[PBE+U] Cs2K4Ni2O5 (P42/mnm): length of lattice vector a = 6.900 Å, c-axis lattice parameter = 11.74 Å
[rigid-ion Morse (force field)] CaO2Zn (No. 115) (remark: doubtful: it relaxed to a cell whose proportions differ from the given one's by over 8%): mean atomic volume = 12.6 Å³/atom
[r2SCAN+rVV10] Ag2Ge2Sr (No. 139): DOS within ~0.2 eV of EF = 0.292 states/eV per atom
[DFT-PBE] NbS4W (No. 187), with the lattice vectors of NbWSe4: DOS within ~0.2 eV of EF = 0.510 states/eV per atom